## Ni<sub>2</sub>Ga (P6<sub>3</sub>/mmc, hexagonal), r2SCAN lattice parameters and atomic positions
r²SCAN + Boltzmann transport with a constant mean free path results
remark: this method missed its lab check; the lattice has imaginary phonons at 295 K in one or more functionals; the bands' parts of the mean Hall coefficient nearly cancel, so unequal scattering could change even its sign; so anisotropic that a polycrystal's value can lie far from the mean
1/(e·abs(mean R<sub>H</sub>)) at 295 K: 18.7 ×10²² cm⁻³
Hall mobility per nanometre of carrier mean free path (T = 295 K): 0.284 cm² V⁻¹ s⁻¹

## FeSi-type PdGa, r2SCAN lattice parameters and atomic positions
r²SCAN + Boltzmann transport with a constant mean free path results
remark: this method missed its lab check
1/(e·abs(mean R<sub>H</sub>)) at 295 K: 1.04 ×10²² cm⁻³
Hall mobility per nanometre of carrier mean free path (T = 295 K): 3.74 cm² V⁻¹ s⁻¹

## La<sub>4</sub>RuCd (F-43m, cubic), r2SCAN lattice parameters and atomic positions
r²SCAN+SOC + Boltzmann transport with a constant mean free path results
remark: the same calculation in r2SCAN missed its lab check
1/(e·abs(mean R<sub>H</sub>)) at 295 K: 3.98 ×10²² cm⁻³
Hall mobility per nanometre of carrier mean free path (T = 295 K): 0.379 cm² V⁻¹ s⁻¹

## Sr<sub>4</sub>Bi<sub>3</sub> (I-43d, cubic), r2SCAN lattice parameters and atomic positions
PBEsol + Boltzmann transport with a constant mean free path results
remark: the same calculation in r2SCAN missed its lab check; without dispersion, so weakly bound layers or chains may lie too far apart
1/(e·abs(mean R<sub>H</sub>)) at 295 K: 0.376 ×10²² cm⁻³
Hall mobility per nanometre of carrier mean free path (T = 295 K): 4.06 cm² V⁻¹ s⁻¹

## MgCu2-type YPt<sub>2</sub>, r2SCAN lattice parameters and atomic positions
HSE06 + Boltzmann transport with a constant mean free path results
remark: the same calculation in r2SCAN missed its lab check
1/(e·abs(mean R<sub>H</sub>)) at 295 K: 2.25 ×10²² cm⁻³
Hall mobility per nanometre of carrier mean free path (T = 295 K): 1.63 cm² V⁻¹ s⁻¹

## Ta<sub>5</sub>As<sub>4</sub> (I4/m, tetragonal), r2SCAN lattice parameters and atomic positions
r²SCAN+SOC + Boltzmann transport with a constant mean free path results
remark: the same calculation in r2SCAN missed its lab check; so anisotropic that a polycrystal's value can lie far from the mean
1/(e·abs(mean R<sub>H</sub>)) at 295 K: 0.795 ×10²² cm⁻³
Hall mobility per nanometre of carrier mean free path (T = 295 K): 2.12 cm² V⁻¹ s⁻¹

## CrB-type HfPt, geometry optimized at the r²SCAN level, axis convention a < c < b
LAK + Boltzmann transport with a constant mean free path results
remark: the same calculation in r2SCAN missed its lab check; the lattice has imaginary phonons at 295 K in one or more functionals
1/(e·abs(mean R<sub>H</sub>)) at 295 K: 9.22 ×10²² cm⁻³
Hall mobility per nanometre of carrier mean free path (T = 295 K): 0.398 cm² V⁻¹ s⁻¹

## LuNi2Si2 (I4/mmm), r2SCAN structure
r²SCAN+SOC + Boltzmann transport with a constant mean free path results
remark: the same calculation in r2SCAN missed its lab check
1/(e·abs(mean R<sub>H</sub>)) at 295 K: 42.4 ×10²² cm⁻³
Hall mobility per nanometre of carrier mean free path (T = 295 K): 0.151 cm² V⁻¹ s⁻¹

## ScOsGe (P-62m), r2SCAN structure
LAK + Boltzmann transport with a constant mean free path results
remark: the same calculation in r2SCAN missed its lab check; may not be converged; so anisotropic that a polycrystal's value can lie far from the mean; numerically unsure, as it hardly conducts in one direction
1/(e·abs(mean R<sub>H</sub>)) at 295 K: 0.551 ×10²² cm⁻³

## CsRu<sub>2</sub>As<sub>2</sub> (I4/mmm, tetragonal), r2SCAN lattice parameters and atomic positions
r²SCAN + Boltzmann transport with a constant mean free path results
remark: this method missed its lab check; so anisotropic that a polycrystal's value can lie far from the mean
1/(e·abs(mean R<sub>H</sub>)) at 295 K: 1.46 ×10²² cm⁻³
Hall mobility per nanometre of carrier mean free path (T = 295 K): 1.98 cm² V⁻¹ s⁻¹

## bcc Cs, r2SCAN lattice parameters and atomic positions
LAK + Boltzmann transport with a constant mean free path results
remark: the same calculation in r2SCAN missed its lab check
1/(e·abs(mean R<sub>H</sub>)) at 295 K: 0.817 ×10²² cm⁻³
Hall mobility per nanometre of carrier mean free path (T = 295 K): 2.43 cm² V⁻¹ s⁻¹

## Rb3Au7 (Cmmm), r2SCAN structure, axes a < c < b
HSE06 + Boltzmann transport with a constant mean free path results
remark: the same calculation in r2SCAN missed its lab check; so anisotropic that a polycrystal's value can lie far from the mean
1/(e·abs(mean R<sub>H</sub>)) at 295 K: 5.04 ×10²² cm⁻³
Hall mobility per nanometre of carrier mean free path (T = 295 K): 0.350 cm² V⁻¹ s⁻¹

## K (Im-3m), r2SCAN structure
HSE06 + Boltzmann transport with a constant mean free path results
remark: the same calculation in r2SCAN missed its lab check
1/(e·abs(mean R<sub>H</sub>)) at 295 K: 1.31 ×10²² cm⁻³
Hall mobility per nanometre of carrier mean free path (T = 295 K): 2.09 cm² V⁻¹ s⁻¹

## Nb<sub>3</sub>Te (Pm-3n, cubic), r2SCAN lattice parameters and atomic positions
LAK + Boltzmann transport with a constant mean free path results
remark: the same calculation in r2SCAN missed its lab check
1/(e·abs(mean R<sub>H</sub>)) at 295 K: 1.99 ×10²² cm⁻³
Hall mobility per nanometre of carrier mean free path (T = 295 K): 2.35 cm² V⁻¹ s⁻¹

## Li<sub>2</sub>ZnSi (P6<sub>3</sub>/mmc, hexagonal), r2SCAN lattice parameters and atomic positions
PBEsol + Boltzmann transport with a constant mean free path results
remark: the same calculation in r2SCAN missed its lab check; so anisotropic that a polycrystal's value can lie far from the mean
1/(e·abs(mean R<sub>H</sub>)) at 295 K: 1.05 ×10²² cm⁻³
Hall mobility per nanometre of carrier mean free path (T = 295 K): 1.53 cm² V⁻¹ s⁻¹

## Al<sub>3</sub>Ni (Pnma, orthorhombic), r2SCAN-optimized geometry with lattice parameters c < a < b
r²SCAN + Boltzmann transport with a constant mean free path results
remark: this method missed its lab check
1/(e·abs(mean R<sub>H</sub>)) at 295 K: 1.57 ×10²² cm⁻³
Hall mobility per nanometre of carrier mean free path (T = 295 K): 2.61 cm² V⁻¹ s⁻¹

## B2 TiOs (Pm-3m, cubic), r2SCAN lattice parameters and atomic positions
HSE06 + Boltzmann transport with a constant mean free path results
remark: the same calculation in r2SCAN missed its lab check
1/(e·abs(mean R<sub>H</sub>)) at 295 K: 0.945 ×10²² cm⁻³
Hall mobility per nanometre of carrier mean free path (T = 295 K): 1.94 cm² V⁻¹ s⁻¹

## Au<sub>3</sub>Zn (Cmce, orthorhombic), DFT structure at the r2SCAN level, a axis longest and c shortest
HSE06 + Boltzmann transport with a constant mean free path results
remark: the same calculation in r2SCAN missed its lab check
1/(e·abs(mean R<sub>H</sub>)) at 295 K: 1.31 ×10²² cm⁻³
Hall mobility per nanometre of carrier mean free path (T = 295 K): 2.32 cm² V⁻¹ s⁻¹

## YAlGe (Cmcm), r2SCAN structure, axes a < c < b
LAK + Boltzmann transport with a constant mean free path results
remark: the same calculation in r2SCAN missed its lab check; so anisotropic that a polycrystal's value can lie far from the mean
1/(e·abs(mean R<sub>H</sub>)) at 295 K: 1.56 ×10²² cm⁻³
Hall mobility per nanometre of carrier mean free path (T = 295 K): 1.93 cm² V⁻¹ s⁻¹

## CaNiGeH (P4/nmm), r2SCAN structure
r²SCAN+SOC + Boltzmann transport with a constant mean free path results
remark: the same calculation in r2SCAN missed its lab check; so anisotropic that a polycrystal's value can lie far from the mean
1/(e·abs(mean R<sub>H</sub>)) at 295 K: 2.07 ×10²² cm⁻³
Hall mobility per nanometre of carrier mean free path (T = 295 K): 1.94 cm² V⁻¹ s⁻¹

## HfGeTe (P4/nmm, tetragonal), r2SCAN lattice parameters and atomic positions
PBEsol + Boltzmann transport with a constant mean free path results
remark: the same calculation in r2SCAN missed its lab check; so anisotropic that a polycrystal's value can lie far from the mean
1/(e·abs(mean R<sub>H</sub>)) at 295 K: 0.678 ×10²² cm⁻³
Hall mobility per nanometre of carrier mean free path (T = 295 K): 3.05 cm² V⁻¹ s⁻¹

## L10 PtZn, r2SCAN lattice parameters and atomic positions
HSE06 + Boltzmann transport with a constant mean free path results
remark: the same calculation in r2SCAN missed its lab check
1/(e·abs(mean R<sub>H</sub>)) at 295 K: 4.87 ×10²² cm⁻³
Hall mobility per nanometre of carrier mean free path (T = 295 K): 1.19 cm² V⁻¹ s⁻¹

## ZrGa2 (Cmmm), r2SCAN structure, axes a < c < b
HSE06 + Boltzmann transport with a constant mean free path results
remark: the same calculation in r2SCAN missed its lab check
1/(e·abs(mean R<sub>H</sub>)) at 295 K: 1.51 ×10²² cm⁻³
Hall mobility per nanometre of carrier mean free path (T = 295 K): 2.25 cm² V⁻¹ s⁻¹

## Tl (P6<sub>3</sub>/mmc, hexagonal), r2SCAN lattice parameters and atomic positions
r²SCAN + Boltzmann transport with a constant mean free path results
remark: this method missed its lab check
1/(e·abs(mean R<sub>H</sub>)) at 295 K: 5.23 ×10²² cm⁻³
Hall mobility per nanometre of carrier mean free path (T = 295 K): 1.05 cm² V⁻¹ s⁻¹